DFT results

amorphous oxide of In and Zn in the atomic ratio 1:1, O atom (neighbours Zn at 1.95 Å (which has 4 O), In at 2.07 Å (5 O), In at 2.14 Å (6 O), In at 2.25 Å (5 O); 2.55 Å from the defect) at an O vacancy (charge 0; the missing O was bonded to 3 In and 1 Zn; nearest metals Zn at 1.6 Å, In at 2.0 Å, In at 2.0 Å, In at 2.9 Å and In at 3.1 Å), broadening = 1 eV, energy calibrated to expt. ZnO peak by r2SCAN with a full core hole (remark: such values missed their lab check; a learned potential made the glass) => peak energy of the O K-edge absorption (5th of 5 peaks) 547.2 eV